First-principles data

B1 tantalum carbide, neutral carbon-site vacancy, 32-atom cell, Ta-rich by DFT-PBE → energy of formation -0.65 eV
Ni (space group Fm-3m), neutral H interstitial, 27-atom cell by DFT-PBE → near-Fermi-level density of states (DOS, window half-width ≈ 0.4 eV) 1.485 states/eV per atom, largest local spin magnetic moment μ_spin 0.665 μB
ZnBeSTe (010) (space group Cm, #8), 5.8 Å film by DFT (LDA) → ionization potential (IP) 5.92 eV
SnSi₂ (space group P3m1, #156), neutral tin-site vacancy (site 2 of 2), 24-atom cell by PW91 → total spin magnetic moment of the cell 0.000 μB, largest local spin magnetic moment μ_spin 0.000 μB